DFT results

Task: estimate the r2SCAN result for Ni2Ge in P63/mmc (-1% biaxial strain in the (11-20) plane).
Answer: density of electronic states g(E) within roughly 0.2 eV on either side of the Fermi level 0.574 states/eV per atom, strain-induced change in total energy 1.832 meV atom⁻¹ and average in-plane stress (σxx + σyy)/2 (tensile > 0) -2.687 GPa

Task: estimate the LDA result for rock salt indium monoselenide (+2% uniaxial strain along [001]).
Answer: density of electronic states g(E) within roughly 0.2 eV on either side of the Fermi level 0.470 states/eV per atom, mean magnitude of the group velocity on the Fermi surface 8.739 10⁵ m/s, strain-induced change in total energy 1.897 meV atom⁻¹ and σ_uniaxial (tensile > 0) 1.095 GPa

Task: estimate the PBEsol result for BaPtBiO6 in P312 (-0.5% uniaxial strain along [11-20]).
Answer: density of electronic states g(E) within roughly 0.2 eV on either side of the Fermi level 0.831 states/eV per atom, strain-induced change in total energy 0.112 meV atom⁻¹ and σ_uniaxial (tensile > 0) -0.421 GPa

Q: What does BLYP give for BaZn₂Al₃ in P6/mmm?
A: The density of electronic states g(E) within roughly 0.2 eV on either side of the Fermi level is 0.452 states/eV per atom.